First-principles data

r²SCAN gives a (110)-oriented intermetallic YZrFe4 surface in F-43m a surface energy γ of 1.98 J m-2.

r2SCAN+DMFT at 600 K with a fixed double counting, paramagnetic predicts that CrNi3Sb4 (chromium nickel antimonide) in P-3m1 has a DMFT-calculated electronic gap of the paramagnet of 0.0 eV, a maximum DMFT instantaneous local moment √⟨m_z²⟩ of 3.71 Bohr magnetons and a largest persistent on-site moment along one axis in the paramagnetic DMFT solution of 3.49 Bohr magnetons.

r2SCAN+U gives scheelite-type MoBaO4 in I41/a a shear modulus of 26 GPa and an elastic modulus of 68 GPa.

HSE06 gives ZnCuAgGeTe4 in I-4 a computed direct band gap of 0.99 eV and a bandgap calculated with spin–orbit coupling (SOC) of 0.73 eV.